{"compound": "clean Pt(111) single-crystal surface", "system": "ordered monolayer of the phosphonic acid C11H23O3P (R-PO(OH)2 → RPO3H* + ½ H2, R = undec-10-enyl), 3.75 molecules per square nanometre, with 1 in the computational cell", "method": "r2SCAN+rVV10 on rev-vdW-DF2 geometries", "remark": "not checked against measurements", "per-molecule reaction energy ΔE_r (from the uncoated surface and gaseous reactant, ΔE_r < 0 favorable) [eV]": -1.85, "substrate work function before coating [eV]": 5.84}
{"compound": "bare (101̄0)-oriented GaN surface", "system": "ordered monolayer of the carboxylic acid C12H25NO2 (R-COOH → RCOO* + H*, R = 11-aminoundecyl, H* on a surface anion), 2.43 molecules per square nanometre, with 2 in the computational cell", "method": "BEEF-vdW on rev-vdW-DF2 geometries", "remark": "not checked against measurements", "per-molecule reaction energy ΔE_r (from the uncoated surface and gaseous reactant, ΔE_r < 0 favorable) [eV]": -3.87}
{"compound": "hydroxylated monoclinic ZrO₂(1̄11) at a bridging-OH density of 4.5 nm⁻²", "system": "ordered monolayer of the aminosilane C22H49NSi (O-H* + R-SiMe2(NMe2) → O-SiMe2R* + HNMe2, R = octadecyl), 2.25 molecules per square nanometre, with 1 in the computational cell", "method": "r2SCAN+rVV10 on rev-vdW-DF2 geometries", "remark": "not checked against measurements; includes a rearrangement of the surface", "per-molecule reaction energy ΔE_r (from the uncoated surface and gaseous reactant, ΔE_r < 0 favorable) [eV]": -2.39}
{"compound": "bare (100)-oriented TiN surface", "system": "ordered monolayer of the alcohol C4H10O (R-OH → RO* + ½ H2, R = butyl), 3.74 molecules per square nanometre, with 1 in the computational cell", "method": "optB88-vdW on rev-vdW-DF2 geometries", "remark": "not checked against measurements", "per-molecule reaction energy ΔE_r (from the uncoated surface and gaseous reactant, ΔE_r < 0 favorable) [eV]": -1.84}
{"compound": "hydroxylated α-Al₂O₃(0001) (15.3 bridging OH/nm²)", "system": "ordered monolayer of the aminosilane C16H34F3NSi (O-H* + R-SiMe2(NMe2) → O-SiMe2R* + HNMe2, R = 12,12,12-trifluorododecyl), 2.56 molecules per square nanometre, with 2 in the computational cell", "method": "r2SCAN+rVV10 on rev-vdW-DF2 geometries", "remark": "not checked against measurements", "per-molecule reaction energy ΔE_r (from the uncoated surface and gaseous reactant, ΔE_r < 0 favorable) [eV]": -1.19}
{"compound": "4H-SiC(0001), with one OH on each top Si atom", "system": "ordered monolayer of the silanetriol C12H25F3O3Si (O-H* + R-Si(OH)3 → O-Si(OH)2R* + H2O, R = 12,12,12-trifluorododecyl), 4.88 molecules per nm², 2 per cell", "method": "optB88-vdW on rev-vdW-DF2 geometries", "remark": "not checked against measurements; on the hexagonally stacked one of this polytype's two terraces; the silanes aren't cross-linked", "per-molecule reaction energy ΔE_r (from the uncoated surface and gaseous reactant, ΔE_r < 0 favorable) [eV]": -1.16}
{"compound": "clean Al(111) single-crystal surface", "system": "ordered monolayer of the amine C12H27N (R-NH2 → RNH2*, R = dodecyl), 4.84 molecules per square nanometre, with 1 in the computational cell", "method": "BEEF-vdW on rev-vdW-DF2 geometries", "remark": "not checked against measurements; a thicker slab binds a little more weakly", "per-molecule reaction energy ΔE_r (from the uncoated surface and gaseous reactant, ΔE_r < 0 favorable) [eV]": -1.03}
{"compound": "(111)-oriented silicon passivated with one hydrogen atom on each topmost atom", "system": "ordered monolayer of the alkene C9H10 (Si-H* + R-CH=CH2 → Si-CH2CH2R*, R = benzyl), 5.21 molecules per square nanometre, with 2 in the computational cell", "method": "optB88-vdW on rev-vdW-DF2 geometries", "remark": "not checked against measurements", "per-molecule reaction energy ΔE_r (from the uncoated surface and gaseous reactant, ΔE_r < 0 favorable) [eV]": -1.57}
{"compound": "clean Rh(111) single-crystal surface", "system": "ordered monolayer of the amine C18H39N (R-NH2 → RNH2*, R = octadecyl), 4.02 molecules per square nanometre, with 1 in the computational cell", "method": "r2SCAN+rVV10 on rev-vdW-DF2 geometries", "remark": "not checked against measurements", "per-molecule reaction energy ΔE_r (from the uncoated surface and gaseous reactant, ΔE_r < 0 favorable) [eV]": -2.81, "substrate work function before coating [eV]": 5.24}
{"compound": "bare tetragonal SrTiO3(001), SrO-ended", "system": "ordered monolayer of the carboxylic acid C7H6O2 (R-COOH → RCOO* + H*, R = phenyl, H* on a surface anion), 2.2 molecules per square nanometre, with 2 in the computational cell", "method": "BEEF-vdW on rev-vdW-DF2 geometries", "remark": "not checked against measurements", "per-molecule reaction energy ΔE_r (from the uncoated surface and gaseous reactant, ΔE_r < 0 favorable) [eV]": -2.52}
{"compound": "clean Ag(111) single-crystal surface", "system": "ordered monolayer of the carboxylic acid C12H24O3 (R-COOH → RCOO* + ½ H2, R = 11-hydroxyundecyl), 5.56 molecules per square nanometre, with 2 in the computational cell", "method": "r2SCAN+rVV10 on rev-vdW-DF2 geometries", "remark": "not checked against measurements", "per-molecule reaction energy ΔE_r (from the uncoated surface and gaseous reactant, ΔE_r < 0 favorable) [eV]": -1.54, "substrate work function before coating [eV]": 4.53}
{"compound": "bare (100)-oriented ZrN surface", "system": "ordered monolayer of the carboxylic acid C19H38O2 (R-COOH → RCOO* + ½ H2, R = octadecyl), 4.77 molecules per square nanometre, with 1 in the computational cell", "method": "rev-vdW-DF2", "remark": "not checked against measurements", "per-molecule reaction energy ΔE_r (from the uncoated surface and gaseous reactant, ΔE_r < 0 favorable) [eV]": -4.32, "reaction energy per unit area relative to the uncoated surface and gas-phase molecules (negative = favorable) [eV/nm²]": -20.6, "substrate work function before coating [eV]": 2.73}
{"compound": "adsorbate-free rutile-type SnO₂(110)", "system": "ordered monolayer of the alcohol C12H26O (R-OH → RO* + H*, R = dodecyl, H* on a surface anion), 2.33 molecules per square nanometre, with 1 in the computational cell", "method": "r2SCAN+rVV10 on rev-vdW-DF2 geometries", "remark": "not checked against measurements; sensitive to the slab's thickness", "per-molecule reaction energy ΔE_r (from the uncoated surface and gaseous reactant, ΔE_r < 0 favorable) [eV]": -3.00}
{"compound": "clean Co(0001) single-crystal surface", "system": "ordered monolayer of the phosphonic acid C10H6F17O3P (R-PO(OH)2 → RPO3* + H2, R = 1H,1H,2H,2H-perfluorodecyl), 2.72 molecules per square nanometre, with 1 in the computational cell", "method": "optB88-vdW on rev-vdW-DF2 geometries", "remark": "not checked against measurements", "per-molecule reaction energy ΔE_r (from the uncoated surface and gaseous reactant, ΔE_r < 0 favorable) [eV]": -2.45}
{"compound": "bare β-Mo₂N(001)", "system": "ordered monolayer of the amine C18H39N (R-NH2 → RNH2*, R = octadecyl), 3.69 molecules per square nanometre, with 2 in the computational cell", "method": "optB88-vdW on rev-vdW-DF2 geometries", "remark": "not checked against measurements; r2SCAN+rVV10's magnetism here may be an artefact; the uncoated surface has a lower, rebuilt form", "per-molecule reaction energy ΔE_r (from the uncoated surface and gaseous reactant, ΔE_r < 0 favorable) [eV]": -3.26}
{"compound": "clean Cu(110) single-crystal surface", "system": "ordered monolayer of the thiol C10H5F17S (R-SH → RS* + ½ H2, R = 1H,1H,2H,2H-perfluorodecyl), 3.72 molecules per square nanometre, with 2 in the computational cell", "method": "r2SCAN+rVV10 on rev-vdW-DF2 geometries", "remark": "not checked against measurements; without the metal adatoms that real thiolates bind; a thicker slab binds a little more weakly", "per-molecule reaction energy ΔE_r (from the uncoated surface and gaseous reactant, ΔE_r < 0 favorable) [eV]": -2.49}
{"compound": "adsorbate-free rutile-type TiO₂(110)", "system": "ordered monolayer of the carboxylic acid C12H24O2 (R-COOH → RCOO* + H*, R = undecyl, H* on a surface anion), 5.23 molecules per square nanometre, with 2 in the computational cell", "method": "rev-vdW-DF2", "remark": "not checked against measurements; sensitive to the slab's thickness; not every molecule is bonded to the surface; protons moved, so the layer isn't quite the equation's product", "per-molecule reaction energy ΔE_r (from the uncoated surface and gaseous reactant, ΔE_r < 0 favorable) [eV]": -2.18, "reaction energy per unit area relative to the uncoated surface and gas-phase molecules (negative = favorable) [eV/nm²]": -11.4}
{"compound": "bare (0001) surface of θ-TaN ending in an Ta layer", "system": "ordered monolayer of the carboxylic acid C5H10O2 (R-COOH → RCOO* + ½ H2, R = butyl), 4.48 molecules per square nanometre, with 1 in the computational cell", "method": "rev-vdW-DF2", "remark": "not checked against measurements; the uncoated surface has a lower, rebuilt form; a carboxylate has bent over, and binds through its carbon too", "per-molecule reaction energy ΔE_r (from the uncoated surface and gaseous reactant, ΔE_r < 0 favorable) [eV]": -3.36, "reaction energy per unit area relative to the uncoated surface and gas-phase molecules (negative = favorable) [eV/nm²]": -15.1}
{"compound": "clean Au(111) single-crystal surface", "system": "ordered monolayer of the carboxylic acid C3H6O2 (R-COOH → RCOO* + ½ H2, R = ethyl), 4.58 molecules per square nanometre, with 1 in the computational cell", "method": "rev-vdW-DF2", "remark": "not checked against measurements; without the herringbone reconstruction", "per-molecule reaction energy ΔE_r (from the uncoated surface and gaseous reactant, ΔE_r < 0 favorable) [eV]": 0.07, "reaction energy per unit area relative to the uncoated surface and gas-phase molecules (negative = favorable) [eV/nm²]": 0.3, "substrate work function before coating [eV]": 5.44}
{"compound": "clean Ir(111) single-crystal surface", "system": "ordered monolayer of the amine C4H11N (R-NH2 → RNH2*, R = butyl), 4.49 molecules per square nanometre, with 2 in the computational cell", "method": "rev-vdW-DF2", "remark": "not checked against measurements; a thicker slab probably binds a little more strongly", "per-molecule reaction energy ΔE_r (from the uncoated surface and gaseous reactant, ΔE_r < 0 favorable) [eV]": -1.36, "reaction energy per unit area relative to the uncoated surface and gas-phase molecules (negative = favorable) [eV/nm²]": -6.1}
{"compound": "clean Ni(111) single-crystal surface", "system": "ordered monolayer of the phosphonic acid C11H23O3P (R-PO(OH)2 → RPO3H* + ½ H2, R = undec-10-enyl), 3.85 molecules per square nanometre, with 1 in the computational cell", "method": "rev-vdW-DF2", "remark": "not checked against measurements", "per-molecule reaction energy ΔE_r (from the uncoated surface and gaseous reactant, ΔE_r < 0 favorable) [eV]": -2.20, "reaction energy per unit area relative to the uncoated surface and gas-phase molecules (negative = favorable) [eV/nm²]": -8.5, "substrate work function before coating [eV]": 5.37}
{"compound": "bare CoSi2(111), ending in a Si-Co-Si trilayer", "system": "ordered monolayer of the carboxylic acid C11H5F17O2 (R-COOH → RCOO* + ½ H2, R = 1H,1H,2H,2H-perfluorodecyl), 3.28 molecules per square nanometre, with 2 in the computational cell", "method": "optB88-vdW on rev-vdW-DF2 geometries", "remark": "not checked against measurements", "per-molecule reaction energy ΔE_r (from the uncoated surface and gaseous reactant, ΔE_r < 0 favorable) [eV]": -2.16}
{"compound": "clean Re(0001) single-crystal surface", "system": "ordered monolayer of the carboxylic acid C7H6O2 (R-COOH → RCOO* + ½ H2, R = phenyl), 4.36 molecules per square nanometre, with 2 in the computational cell", "method": "BEEF-vdW on rev-vdW-DF2 geometries", "remark": "not checked against measurements; a ring has leant over, and binds through its carbons", "per-molecule reaction energy ΔE_r (from the uncoated surface and gaseous reactant, ΔE_r < 0 favorable) [eV]": -0.91}
{"compound": "bare (101̄0)-oriented AlN surface", "system": "ordered monolayer of the carboxylic acid C9H18O2 (R-COOH → RCOO* + H*, R = octyl, H* on a surface anion), 2.59 molecules per square nanometre, with 2 in the computational cell", "method": "BEEF-vdW on rev-vdW-DF2 geometries", "remark": "not checked against measurements", "per-molecule reaction energy ΔE_r (from the uncoated surface and gaseous reactant, ΔE_r < 0 favorable) [eV]": -4.83}